Calculated properties

Crystal & Space group & System & Functional & Result & measured \\
\hline
Li2WMoAl4 & P4/mmm & - & r²SCAN & maximum on-site magnetic moment 0.83 Bohr magnetons; volume magnetization μ$_{0M}$ 0.02 T; absolute spin polarisation at the Fermi level 15 % & - \\
(010)-oriented monoclinic NaSr$_{5}$Ca$_{2}$MnMo$_{7}$O$_{32}$ surface & No. 3 & - & r2SCAN+rVV10 & electron affinity (semilocal DFT) 6.05 eV; E$_{vac}$ − E$_{VBM}$ (semilocal DFT) 7.36 eV & - \\
cubic cobalt silicide (Co$_{3}$Si) & No. 225 & - & r²SCAN & theoretical band gap E$_{g}$ 0.00 eV & Co3Si (phase not stated): band gap = 0 eV (metallic, no gap) \\
V6CrIr & I4/mmm & - & r²SCAN & modulus of rigidity (G) 94 GPa; modulus of elasticity in tension 243 GPa & - \\
(310)-oriented monoclinic intermetallic Pt$_{2}$Cu surface & No. 12 & - & r2SCAN+rVV10 & work function φ 5.52 eV & - \\
NiPd3Ge4 & P21/m & (012) surface & the study of adsorption in HSE06+D4 (starting from r2SCAN's structures) & HSE06-D4 adsorption energy of CO -1.14 eV & - \\
orthorhombic CS$_{2}$ & No. 64 & - & CCSD(T) on pairs of molecules (with Hartree-Fock, MP2 and D4 for the rest) & crystal lattice energy calculated with CCSD(T) 41.9 kJ/mol & - \\
(01$\bar{1}$2)-oriented rhombohedral SrPoO$_{3}$ surface & No. 148 & - & r²SCAN & surface energy σ 0.45 J/m² & - \\
Ag2MoO4 & Fddd & - & DD-r2SCANH with spin-orbit coupling & DD-r²SCANH direct–fundamental gap difference E$_{g}$,dir − E$_{g}$ 0.00 eV & - \\
cubic intermetallic CaPd$_{3}$ & No. 221 & - & r²SCAN & magnetization M 0.00 μB/atom & - \\
tetragonal ordered RbTa$_{0.5}$Nb$_{0.5}$O$_{3}$ & No. 99 & - & r²SCAN & atomic volume 13.6 Å³ per atom & - \\
tetragonal Ag$_{2}$CdGeTe$_{4}$ & No. 121 & - & r2SCAN+rVV10 & weighted surface energy of the Wulff shape 0.40 J/m²; ECS flatness 1.2; elongation of the crystal's equilibrium form 1; Wadell sphericity of the Wulff polyhedron 0.95; formation energy of a 5 nm nanoparticle -0.066 eV atom⁻¹ & - \\